Computed values

When Ga_i in amorphous Si<sub>3</sub>N<sub>4</sub> (Fermi level at mid-gap) is calculated with PBEsol on r2SCAN geometries (remark: not checked against measurements; a learned potential made the glass; the guest binds to a flaw of the glass in some cells), the ground-state charge state is 1 e.

We ran r2SCAN ΔSCF on a Zn atom (neighbours O at 1.92, 2.07, 2.10 and 2.22 Å; H at 1.76 Å; nearest metal In at 2.78 Å; 1.64 Å from the defect) at an O vacancy holding one H (charge -1; as H on metal; the missing O was bonded to 3 In and 1 Zn; nearest metals Zn at 1.6 Å, In at 2.1 Å, In at 2.2 Å, In at 3.6 Å and In at 3.7 Å) in amorphous In-Ga-Zn-O (In:Ga:Zn = 4:1:1) (remark: not checked against measurements; a learned potential made the glass; it may ionize in a larger cell; metals trap two of the electrons, and in HSE06 such forms are almost never as stable as charge +1; includes a lasting rearrangement of the glass; without the cell's charged background, about 0.2 eV higher per unit of positive charge) and found that its Zn 2p chemical shift in binding energy, referenced to the average of all Zn sites in the defect-free film is 0.53 eV.

When an O atom (bonded to 1 In, 1 Ga and 1 Zn; 2.71 Å from the defect) at an O vacancy holding one H (charge +1; as H on metal; the missing O was bonded to 2 In, 1 Ga and 1 Zn; nearest metals Ga at 1.8 Å, Zn at 2.0 Å, In at 2.5 Å, In at 3.1 Å and In at 3.7 Å) in InGaZnO<sub>4</sub> in a low-density amorphous state at 5.24 g/cm³ is calculated with HSE06 on r2SCAN geometries (remark: such values missed their lab check; a learned potential made the glass), the NQCC C_Q for ¹⁷O is 5.44 MHz.

We ran PBE0-D3(BJ)//ωB97X-D3(BJ) on the gas-phase dissociative ionization e⁻ + Zn(OAc) → Zn⁺ + OAc + 2 e⁻ (remark: not checked against measurements) and found that its thermochemical reaction threshold ΔE(0 K) is 11.27 eV.

We ran HSE06 on a missing Si atom in 3C-silicon carbide (in its lowest form at each charge) (remark: the same atoms are lower as another defect; not checked against measurements) and found that its lowest of the three principal elastic dipole components, charge +1, Fermi level pinned to the VBM (positive = lattice dilation) is 2.9 eV, its middle eigenvalue of the elastic dipole tensor, charge state +1, E<sub>F</sub> at the valence band maximum (positive for lattice expansion) is 4.4 eV and its largest principal elastic dipole component, q = +1, Fermi level referenced to and set at the VBM (positive sign for lattice dilation) is 7.7 eV.

We ran PBE0-D3(BJ) on r2SCAN+rVV10 geometries on one H2O molecule in amorphous silicon nitride with 20 at.% incorporated H (SiN:H, simulated as Si<sub>44</sub>N<sub>62</sub>H<sub>26</sub>) (at one cell's lowest site, centred 2.13 Å from the nearest atom of the undisturbed glass, closest contact H to N 1.90 Å) (remark: not checked against measurements; the glass is a bond-switching model; for the intact gas, which may also react with the glass) and found that its dissolution energy (referenced to the free gas, negative if favorable) is -0.86 eV.

We ran LAK on r2SCAN geometries on an O atom (bonded to 1 In, 1 Ga and 1 Zn; 3.04 Å from the defect) at interstitial H (charge -1; as a hydroxyl; nearest metals Zn at 2.4 Å, Zn at 2.5 Å, In at 2.6 Å, In at 2.6 Å and In at 2.7 Å) in amorphous In-Ga-Zn-O (In:Ga:Zn = 2:1:3) (remark: such values missed their lab check; a learned potential made the glass; metals trap two of the electrons, and in HSE06 such forms are almost never as stable as charge +1; includes a lasting rearrangement of the glass) and found that its NQCC C_Q for ¹⁷O is -4.98 MHz.

We ran rev-vdW-DF2//r2SCAN+rVV10 on gaseous AlF(C2H5)2 (remark: only r2SCAN+rVV10 has a lab check's verdict) and found that its ΔE for 2 monomers → dimer, per dimer is -1.75 eV.